Simulation summary

According to CCSD(T)//ωB97X-D3(BJ), gaseous SeCl(NHtBu) (name: (tert-butylamido)chloroselenium) (remark: not checked against measurements; the ion is at best metastable) has an adiabatic ionization energy of 8.17 eV.

According to ωB97M-V//ωB97X-D3(BJ), gaseous InCp2 (name: bis(cyclopentadienyl)indium) (remark: not checked against measurements) has an adiabatic ionization energy (the cation is rearranged) of 6.14 eV.

At the ωB97M-V//ωB97X-D3(BJ) level, gaseous Ga(OH)(Me-amd) (name: (N,N'-dimethylacetamidinato)(hydroxo)gallium) (remark: not checked against measurements) shows an adiabatic ionization energy of 5.72 eV.

At the B2GP-PLYP-D3(BJ)//ωB97X-D3(BJ) level, gaseous Te(NH2)(NHtBu) (name: amido(tert-butylamido)tellurium) (remark: not checked against measurements; the ion is at best metastable) shows an adiabatic ionization energy of 7.16 eV.

According to CCSD(T)//ωB97X-D3(BJ), gaseous Fe(CO)5 (name: pentacarbonyliron) (remark: a large triples correction) has an adiabatic ionization energy of 7.95 eV.

According to ωB97M-V//ωB97X-D3(BJ), gaseous S(OtBu) (name: (tert-butoxo)sulfur) (remark: not checked against measurements) has an adiabatic ionization energy (the cation is in loosely held pieces) of 7.86 eV.

At the PBE0-D3(BJ)//ωB97X-D3(BJ) level, gaseous ScPhCl2 (name: dichloro(phenyl)scandium) (remark: not checked against measurements) shows an adiabatic ionization energy (the cation is rearranged) of 7.97 eV, a vertical electron affinity of 1.01 eV, an adiabatic electron affinity (the anion is rearranged) of 1.50 eV and an anion vertical detachment energy (the anion is rearranged) of 1.77 eV.

At the ωB97M-V//ωB97X-D3(BJ) level, gaseous Ti(OMe)4(NHMe2) (name: (dimethylamine)tetramethoxotitanium) (remark: not checked against measurements; DFT may falsely share the charge between the ion's pieces) shows an adiabatic ionization energy (the cation is in loosely held pieces) of 7.54 eV.